Calculated properties

Formula & Case & Theory & Remark & Result \\
\hline
ligand exchange [Co(H$_{2}$O)$_{6}$]²⁺ + C$_{5}$HF$_{6}$O$_{2}$⁻ ⇄ [Co(C$_{5}$HF$_{6}$O$_{2}$)(H$_{2}$O)$_{4}$]⁺ + 2 H$_{2}$O in aqueous medium & ligand, in any protonation state: hexafluoroacetylacetonate & PBE0-D3(BJ)/SMD//B3LYP-D4 with 12 explicit outer waters & the same calculation in ωB97M-V/SMD missed its lab check; the method's mean absolute error on like measurements is 3.3 log units & lg K for complex formation at 25 °C 7.6 \\
aqueous-phase reaction [Sn(C$_{2}$H$_{9}$N$_{2}$)(OH)(H$_{2}$O)$_{3}$]²⁺ + C$_{2}$H$_{8}$N$_{2}$ → [Sn(C$_{2}$H$_{8}$N$_{2}$)(C$_{2}$H$_{9}$N$_{2}$)(OH)]²⁺ + 3 H$_{2}$O & ligand, in any protonation state: ethylenediamine & LC-ωPBE-D3(BJ)/SMD//B3LYP-D4 with no outer waters & the same calculation in ωB97M-V/SMD missed its lab check; the method's mean absolute error on like measurements is 10.4 log units & lg K for complex formation at 25 °C 13.5 \\
the aqueous equilibrium [Sc(C2O4)(H2O)5]⁺ + C2O4²⁻ ⇌ [Sc(C2O4)2(H2O)3]⁻ + 2 H2O & ligand, in any protonation state: oxalate & r2SCAN-D4/SMD//B3LYP-D4 with no outer waters & the same calculation in ωB97M-V/SMD missed its lab check; the method's mean absolute error on like measurements is 10.1 log units & lg K for complex formation at 25 °C 16.7 \\
reaction [Fe(H$_{2}$O)$_{6}$]³⁺ + C$_{7}$H$_{6}$N$_{2}$ ⇌ [Fe(C$_{7}$H$_{6}$N$_{2}$)(H$_{2}$O)$_{5}$]³⁺ + H$_{2}$O in aqueous solution & ligand, in any protonation state: benzimidazole & r2SCAN-D4/SMD//B3LYP-D4 with no outer waters & the same calculation in ωB97M-V/SMD missed its lab check; the method's mean absolute error on like measurements is 10.1 log units & lg K for complex formation at 25 °C 5.9 \\
binding of C$_{2}$H$_{7}$NO to [Bi(C$_{2}$H$_{8}$NO)(OH)(H$_{2}$O)$_{5}$]³⁺ in water to give [Bi(C$_{2}$H$_{6}$NO)(C$_{2}$H$_{8}$NO)(H$_{2}$O)$_{4}$]³⁺ and 2 H$_{2}$O & ligand, in any protonation state: ethanolamine & r2SCAN-D4/SMD//B3LYP-D4 with 12 explicit outer waters & the same calculation in ωB97M-V/SMD missed its lab check; the method's mean absolute error on like measurements is 2.9 log units & lg K for complex formation at 25 °C 6.1 \\
[Mn(NO$_{3}$)(H$_{2}$O)$_{5}$]⁺(aq) + NO$_{3}$⁻(aq) ⇌ [Mn(NO$_{3}$)$_{2}$(H$_{2}$O)$_{4}$](aq) + H$_{2}$O & ligand, in any protonation state: nitrate & ωB97M-V/SMD//B3LYP-D4 with no outer waters & this method missed its lab check; the method's mean absolute error on like measurements is 9.3 log units & lg K for complex formation at 25 °C 1.4; standard molar Gibbs energy of reaction at 25 °C -7.9 kJ/mol \\
the aqueous equilibrium [Al(C2H4NO2)2(H2O)2]⁺ + C2H4NO2⁻ ⇌ [Al(C2H4NO2)3] + 2 H2O & ligand, in any protonation state: glycinate & ωB97M-V/SMD//B3LYP-D4 with 12 explicit outer waters plus a DLPNO-CCSD(T) correction found without them & the same calculation in ωB97M-V/SMD missed its lab check; the method's mean absolute error on like measurements is 2.3 log units & lg K for complex formation at 25 °C 3.8 \\
the aqueous equilibrium [Sn(C6H4O2)(H2O)2] + C6H4O2²⁻ ⇌ [Sn(C6H4O2)2]²⁻ + 2 H2O & ligand, in any protonation state: catecholate & PBE0-D3(BJ)/SMD//B3LYP-D4 with 12 explicit outer waters & the same calculation in ωB97M-V/SMD missed its lab check; the method's mean absolute error on like measurements is 3.3 log units & lg K for complex formation at 25 °C 9.0 \\
aqueous-phase ligand exchange [Mn(C$_{3}$H$_{2}$O$_{4}$)(H$_{2}$O)$_{4}$] + C$_{3}$H$_{2}$O$_{4}$²⁻ → [Mn(C$_{3}$H$_{2}$O$_{4}$)$_{2}$(H$_{2}$O)$_{2}$]²⁻ + 2 H$_{2}$O & ligand, in any protonation state: malonate & ωB97M-V/C-PCM//B3LYP-D4 with no outer waters & the same calculation in ωB97M-V/SMD missed its lab check & lg K for complex formation at 25 °C 13.4 \\
the aqueous equilibrium [Ir(H2O)6]³⁺ + C2H2N3⁻ ⇌ [Ir(C2H3N3)(OH)(H2O)4]²⁺ + H2O & ligand, in any protonation state: 1,2,4-triazole & r2SCAN-D4/SMD//B3LYP-D4 with no outer waters & the same calculation in ωB97M-V/SMD missed its lab check; the method's mean absolute error on like measurements is 10.1 log units & lg K for complex formation at 25 °C 30.7 \\
the aqueous equilibrium [Cd(C3H2O4)(H2O)6] + C3H2O4²⁻ ⇌ [Cd(C3H2O4)2(H2O)3]²⁻ + 3 H2O & ligand, in any protonation state: malonate & r2SCAN-D4/SMD//B3LYP-D4 with no outer waters & the same calculation in ωB97M-V/SMD missed its lab check; the method's mean absolute error on like measurements is 10.1 log units & lg K for complex formation at 25 °C 9.7 \\
[Co(C$_{6}$H$_{5}$N$_{3}$)(H$_{2}$O)$_{5}$]²⁺ + C$_{6}$H$_{5}$N$_{3}$ ⇌ [Co(C$_{6}$H$_{5}$N$_{3}$)$_{2}$(H$_{2}$O)$_{4}$]²⁺ + H$_{2}$O in water & ligand, in any protonation state: benzotriazole & ωB97M-V/SMD//B3LYP-D4 with 12 explicit outer waters & this method missed its lab check; the method's mean absolute error on like measurements is 2.5 log units & lg K for complex formation at 25 °C 4.0; standard molar Gibbs energy of reaction at 25 °C -22.9 kJ/mol \\
aqueous reaction [Fe(H$_{2}$O)$_{6}$]2+ + C$_{10}$H$_{12}$N$_{2}$O$_{8}$4- ⇄ [Fe(C$_{10}$H$_{12}$N$_{2}$O$_{8}$)]2- + 6 H$_{2}$O & ligand, in any protonation state: ethylenediaminetetraacetate & r2SCAN-D4/SMD//B3LYP-D4 with no outer waters & the same calculation in ωB97M-V/SMD missed its lab check; the method's mean absolute error on like measurements is 10.1 log units & lg K for complex formation at 25 °C 44.5 \\
the aqueous equilibrium [CuBr(H2O)3] + Br⁻ ⇌ [CuBr2]⁻ + 3 H2O & - & ωB97M-V/SMD//B3LYP-D4 with 12 explicit outer waters plus a DLPNO-CCSD(T) correction found without them & the same calculation in ωB97M-V/SMD missed its lab check; the method's mean absolute error on like measurements is 2.3 log units & lg K for complex formation at 25 °C 6.0 \\
aqueous reaction [Pb(H$_{2}$O)$_{6}$]2+ + C$_{10}$H$_{12}$N$_{2}$O$_{8}$4- ⇄ [Pb(C$_{10}$H$_{12}$N$_{2}$O$_{8}$)]2- + 6 H$_{2}$O & ligand, in any protonation state: ethylenediaminetetraacetate & ωB97M-V/SMD//B3LYP-D4 with no outer waters & this method missed its lab check; the method's mean absolute error on like measurements is 9.3 log units & lg K for complex formation at 25 °C 40.1; standard molar Gibbs energy of reaction at 25 °C -229.0 kJ/mol \\
reaction [In(C$_{2}$H$_{4}$NO$_{2}$)$_{2}$(H$_{2}$O)$_{2}$]⁺ + C$_{2}$H$_{4}$NO$_{2}$⁻ ⇌ [In(C$_{2}$H$_{4}$NO$_{2}$)$_{3}$] + 2 H$_{2}$O in aqueous solution & ligand, in any protonation state: glycinate & PBE0-D3(BJ)/SMD//B3LYP-D4 with no outer waters & the same calculation in ωB97M-V/SMD missed its lab check; the method's mean absolute error on like measurements is 10.0 log units & lg K for complex formation at 25 °C 15.5 \\
binding of C$_{10}$H$_{8}$N$_{2}$ to [Ga(H$_{2}$O)$_{6}$]³⁺ in water to give [Ga(C$_{10}$H$_{8}$N$_{2}$)(H$_{2}$O)$_{4}$]³⁺ and 2 H$_{2}$O & ligand, in any protonation state: 2,2′-bipyridine & PBE0-D3(BJ)/SMD//B3LYP-D4 with 12 explicit outer waters & the same calculation in ωB97M-V/SMD missed its lab check; the method's mean absolute error on like measurements is 3.3 log units & lg K for complex formation at 25 °C 10.5 \\